DFT results

GGA-PBE run on AgZr2 in I4/mmm, tetragonal, same cell size and shape as CuZr2 finished: density of states within about 0.2 eV of the Fermi energy = 0.560 states/eV per atom
GGA-PBE run on CoPd2Si6 in I4/mmm, tetragonal finished: density of states within about 0.2 eV of the Fermi energy = 0.247 states/eV per atom, VRH shear modulus G = 38.17 GPa, Young's modulus (Voigt–Reuss–Hill average) = 104.7 GPa, second-order elastic constant C11 = 210.2 GPa, second-order elastic constant C12 = 71.33 GPa, second-order elastic constant C13 = 121.2 GPa
GGA-PBE run on TaP in P-6m2 finished: density of states within about 0.2 eV of the Fermi energy = 0.150 states/eV per atom, ⟨v_F⟩ = 4.099 10⁵ m/s
DFT-LDA run on HfTaC2 in R-3m, rhombohedral finished: density of states within about 0.2 eV of the Fermi energy = 0.288 states/eV per atom, ⟨v_F⟩ = 7.198 10⁵ m/s
vdW-DF-C09 run on MnB2VO6 in R-3, rhombohedral finished: density of states within about 0.2 eV of the Fermi energy = 0.434 states/eV per atom, degree of spin polarisation around E_F = 100 %, maximum local spin moment = 4.065 μB
LAK run on Pd3AuInSn in P3m1 finished: density of states within about 0.2 eV of the Fermi energy = 0.407 states/eV per atom
r²SCAN run on BaTi2HfO6 in R32, rhombohedral, P = 9 GPa finished: density of states within about 0.2 eV of the Fermi energy = 0.304 states/eV per atom, degree of spin polarisation around E_F = 71.88 %, maximum local spin moment = 0.763 μB
GGA-PBEsol run on LuRu3C in Pm-3m, cubic, (110) biaxial strain, ε = -2.4% finished: density of states within about 0.2 eV of the Fermi energy = 0.714 states/eV per atom, strain energy = 25.49 meV atom⁻¹, mean biaxial stress (tension positive) = -12.67 GPa
r²SCAN run on MnFeCoNi in Pmm2, orthorhombic finished: density of states within about 0.2 eV of the Fermi energy = 0.732 states/eV per atom, ⟨v_F⟩ = 3.328 10⁵ m/s, degree of spin polarisation around E_F = -49.68 %, maximum local spin moment = 3.250 μB
DFT-LDA run on TaNbCo6 in P4/mmm, tetragonal finished: density of states within about 0.2 eV of the Fermi energy = 0.990 states/eV per atom
GGA-PBEsol run on Ru2GeSi in Pmn2_1, orthorhombic, same cell size and shape as Ni2GeSi finished: density of states within about 0.2 eV of the Fermi energy = 0.726 states/eV per atom
GGA-PBE run on TiWS3Se in P3m1, trigonal, (0001) biaxial strain, ε = +1.5% (remark: doubtful) finished: density of states within about 0.2 eV of the Fermi energy = 0.272 states/eV per atom
AM05 run on CoCu in P6_3/mmc, hexagonal, (0001) biaxial strain, ε = +1% finished: density of states within about 0.2 eV of the Fermi energy = 1.033 states/eV per atom, ⟨v_F⟩ = 3.057 10⁵ m/s, degree of spin polarisation around E_F = -66.52 %, maximum local spin moment = 1.530 μB
GGA-PBEsol run on Pd8PI in P-4, tetragonal, uniaxially strained by -1% along [110] finished: density of states within about 0.2 eV of the Fermi energy = 0.466 states/eV per atom
r²SCAN run on Zn2Ge in Fd-3m, cubic, same cell size and shape as Au2Ge (remark: doubtful) finished: density of states within about 0.2 eV of the Fermi energy = 0.339 states/eV per atom
DFT-LDA run on HfTiN in Cmmm, orthorhombic, uniaxially strained by -2% along [010] finished: density of states within about 0.2 eV of the Fermi energy = 0.463 states/eV per atom
r²SCAN run on Si3C2 in Cm, monoclinic, uniaxially strained by +1.6% along [010] finished: density of states within about 0.2 eV of the Fermi energy = 0.134 states/eV per atom
rev-vdW-DF2 run on Al2TeS in Fmmm, orthorhombic finished: density of states within about 0.2 eV of the Fermi energy = 0.107 states/eV per atom
GGA-PBE run on Al4P2AsN in Pmm2, at 1.5 GPa finished: density of states within about 0.2 eV of the Fermi energy = 0.029 states/eV per atom
GGA-PBEsol run on HfTiIr2Si4 in Pm, -3% uniaxial strain along [010], other dimensions held finished: density of states within about 0.2 eV of the Fermi energy = 0.544 states/eV per atom, strain energy = 10.37 meV atom⁻¹, applied uniaxial stress (σ > 0 for tension) = -7.480 GPa
optB88-vdW run on NbW in Cmmm, orthorhombic finished: density of states within about 0.2 eV of the Fermi energy = 0.612 states/eV per atom, ⟨v_F⟩ = 7.703 10⁵ m/s
GGA-PBE run on nickel monosilicide in F-43m, cubic, P = 12 GPa finished: density of states within about 0.2 eV of the Fermi energy = 0.450 states/eV per atom, ⟨v_F⟩ = 8.882 10⁵ m/s
r²SCAN run on WVN2 in Imm2 finished: density of states within about 0.2 eV of the Fermi energy = 0.491 states/eV per atom, ⟨v_F⟩ = 4.089 10⁵ m/s
DFT-LDA run on ZrMoPCl in Pmm2, orthorhombic finished: density of states within about 0.2 eV of the Fermi energy = 0.462 states/eV per atom, ⟨v_F⟩ = 2.674 10⁵ m/s